Calculated properties

[HISS] V_O defect in the interface region of a-Hf₀.₅Zr₀.₅O₂ on a-SiO₂, 1.9 Å into the amorphous SiO2 from interface 1, total charge 0, reaction: Si-Si + H2 → Si-H + H-Si (remark: one path at one site in one model; may include a change elsewhere in the stack; not checked against measurements): relative energy of the initial state (zero: separated neutral site and H₂ gas molecule) = 0.09 eV, apparent reaction barrier measured from the isolated neutral site and gaseous H₂ = 3.03 eV, energy of the final state with respect to the neutral site plus free H₂ = 0.59 eV
[RPBE] a regular Si-Si bond near the interface of SiO2 on Si0.75Ge0.25(001) strained to Si, 1.5 Å into the Si0.75Ge0.25 from interface 1, total charge 0, reaction: Si-Si + H2 → Si-H + H-Si (remark: one path at one site in one model; not checked against measurements): relative energy of the initial state (zero: separated neutral site and H₂ gas molecule) = 1.42 eV, apparent reaction barrier measured from the isolated neutral site and gaseous H₂ = 2.43 eV, energy of the final state with respect to the neutral site plus free H₂ = 1.14 eV